Calculated properties

Calculations on the reaction C2H2* → 2 CH* on Ru(0001) precovered with 3.9 O per nm² (1.02 nm² cell) with harmonic transition-state theory on RPBE//rev-vdW-DF2 yield a log₁₀ of the forward rate constant kf (s⁻¹) at 200 °C of 3.6, a log₁₀ of the forward rate constant kf (s⁻¹) at 300 °C of 5.2, a log₁₀ of the forward rate constant kf (s⁻¹) at 400 °C of 6.3 and a log10(k_rev/s⁻¹) at 300 °C, per site at unit coverages of 5.7.
With harmonic transition-state theory on RPBE//rev-vdW-DF2, we obtain for cyclo[CH(O)CHCHCHCHCH]* + * → cyclo[CCHCH(O)CHCHCH]* + H* over Mo(321) a log₁₀ of the forward rate constant kf (s⁻¹) at 200 °C of -0.6, a log₁₀ of the forward rate constant kf (s⁻¹) at 300 °C of 1.7, a log₁₀ of the forward rate constant kf (s⁻¹) at 400 °C of 3.4 and a log10(k_rev/s⁻¹) at 300 °C, per site at unit coverages of 1.9.